Simulation summary

At the dielectric-dependent PBE0 level, the a-NdScO3/Si insulator-semiconductor interface (remark: a learned potential made the glass; this method failed its lab check; 4f levels left out) shows a calculated insulator bandgap E_g of 5.361 eV.

At the dielectric-dependent PBE0 level, the a-La0.5Ti0.5O1.07N0.46/1L MoS2 insulator-semiconductor interface (remark: a learned potential made the glass; this method failed its lab check) shows a calculated insulator bandgap E_g of 3.818 eV.

At the dielectric-dependent PBE0 level, the a-Ti0.8B0.2O1.63N0.18/SiGe insulator-semiconductor interface (remark: a learned potential made the glass; this method failed its lab check) shows a calculated insulator bandgap E_g of 4.223 eV.

According to dielectric-dependent PBE0, the a-Hf0.6La0.4O1.54N0.17/GaN insulator-semiconductor interface (remark: a learned potential made the glass) has a calculated insulator bandgap E_g of 4.841 eV.

At the dielectric-dependent PBE0 level, the a-Ti0.9Al0.1O1.19N0.51/GaN insulator-semiconductor interface (remark: a learned potential made the glass) shows a calculated insulator bandgap E_g of 3.245 eV.

At the dielectric-dependent PBE0 level, the a-Al0.7Ga0.3O1.09N0.27/Ge insulator-semiconductor interface (remark: a learned potential made the glass; this method failed its lab check) shows a calculated insulator bandgap E_g of 4.930 eV.

According to dielectric-dependent PBE0, the a-Al0.5Si0.5N1.17/GaN insulator-semiconductor interface (remark: a learned potential made the glass) has a calculated insulator bandgap E_g of 4.263 eV.

According to dielectric-dependent PBE0, the a-Si0.8Al0.2O1.38N0.35/1L MoS2 insulator-semiconductor interface (remark: a learned potential made the glass; this method failed its lab check) has a calculated insulator bandgap E_g of 7.480 eV.

According to dielectric-dependent PBE0, amorphous Ti0.7Si0.3O2 on monolayer MoS2 (remark: a learned potential made the glass; this method failed its lab check) has a calculated insulator bandgap E_g of 5.901 eV.

At the dielectric-dependent PBE0 level, amorphous Al2Sn2O7 on GaN (remark: a learned potential made the glass) shows a calculated insulator bandgap E_g of 4.338 eV.

According to dielectric-dependent PBE0, the a-BaO/SiGe insulator-semiconductor interface (remark: a learned potential made the glass; this method failed its lab check) has a calculated insulator bandgap E_g of 3.696 eV.

At the dielectric-dependent PBE0 level, the a-Al0.9Mg0.1O1.45/InP insulator-semiconductor interface (remark: a learned potential made the glass; this method failed its lab check) shows a calculated insulator bandgap E_g of 7.083 eV.

At the dielectric-dependent PBE0 level, amorphous Hf0.6P0.4O2.2 on GaN (remark: a learned potential made the glass) shows a calculated insulator bandgap E_g of 7.571 eV.

At the dielectric-dependent PBE0 level, the a-AlO0.33N0.78/InGaP2 insulator-semiconductor interface (remark: a learned potential made the glass; this method failed its lab check) shows a calculated insulator bandgap E_g of 4.363 eV.

At the dielectric-dependent PBE0 level, the a-Al0.5Hf0.5O1.5N0.17/GaP insulator-semiconductor interface (remark: a learned potential made the glass; this method failed its lab check) shows a calculated insulator bandgap E_g of 5.747 eV.

According to dielectric-dependent PBE0, the a-B0.7Ba0.3O1.35/GaN insulator-semiconductor interface (remark: a learned potential made the glass) has a calculated insulator bandgap E_g of 7.667 eV.

According to dielectric-dependent PBE0, amorphous Ge0.6Ba0.4O1.6 on 4H-SiC (remark: a learned potential made the glass) has a calculated insulator bandgap E_g of 6.058 eV.

At the dielectric-dependent PBE0 level, the a-Ge0.8B0.2O1.9/4H-SiC insulator-semiconductor interface (remark: a learned potential made the glass) shows a calculated insulator bandgap E_g of 7.329 eV.

According to dielectric-dependent PBE0, amorphous Nb0.9Si0.1O2.45 on 4H-SiC (remark: a learned potential made the glass) has a calculated insulator bandgap E_g of 5.220 eV.

According to dielectric-dependent PBE0, the a-Y2O3/Ge insulator-semiconductor interface (remark: a learned potential made the glass; this method failed its lab check) has a calculated insulator bandgap E_g of 5.464 eV.

At the dielectric-dependent PBE0 level, the a-Ti0.6Ba0.4O1.6/GaN insulator-semiconductor interface (remark: a learned potential made the glass) shows a calculated insulator bandgap E_g of 5.710 eV.

At the dielectric-dependent PBE0 level, the a-Mg0.9P0.1O1.15/Si insulator-semiconductor interface (remark: a learned potential made the glass; this method failed its lab check) shows a calculated insulator bandgap E_g of 6.278 eV.

At the dielectric-dependent PBE0 level, amorphous Sn0.8Lu0.2O1.9 on 4H-SiC (remark: a learned potential made the glass) shows a calculated insulator bandgap E_g of 3.333 eV.

At the dielectric-dependent PBE0 level, the a-GaO1.29N0.14/1L WS2 insulator-semiconductor interface (remark: a learned potential made the glass; this method failed its lab check) shows a calculated insulator bandgap E_g of 4.289 eV.

At the dielectric-dependent PBE0 level, the a-Hf0.7Ga0.3O1.85/GaN insulator-semiconductor interface (remark: a learned potential made the glass) shows a calculated insulator bandgap E_g of 5.968 eV.

At the dielectric-dependent PBE0 level, the a-Zr0.6Be0.4O1.6/4H-SiC insulator-semiconductor interface (remark: a learned potential made the glass) shows a calculated insulator bandgap E_g of 6.021 eV.

At the dielectric-dependent PBE0 level, amorphous Hf0.9Si0.1O2 on GaN (remark: a learned potential made the glass) shows a calculated insulator bandgap E_g of 6.476 eV.

According to dielectric-dependent PBE0, the a-Al0.7Si0.3O1.65/InAlAs2 insulator-semiconductor interface (remark: a learned potential made the glass; this method failed its lab check) has a calculated insulator bandgap E_g of 7.868 eV.

According to dielectric-dependent PBE0, the a-Sc0.6Ti0.4O1.7/4H-SiC insulator-semiconductor interface (remark: a learned potential made the glass) has a calculated insulator bandgap E_g of 5.231 eV.

At the dielectric-dependent PBE0 level, amorphous Hf0.8Ba0.2O1.8 on GaN (remark: a learned potential made the glass) shows a calculated insulator bandgap E_g of 6.157 eV.

At the dielectric-dependent PBE0 level, the a-Hf0.6Ta0.4O2.2/4H-SiC insulator-semiconductor interface (remark: a learned potential made the glass) shows a calculated insulator bandgap E_g of 5.910 eV.

At the dielectric-dependent PBE0 level, the a-Nb0.9Zr0.1O2.45/4H-SiC insulator-semiconductor interface (remark: a learned potential made the glass) shows a calculated insulator bandgap E_g of 5.381 eV.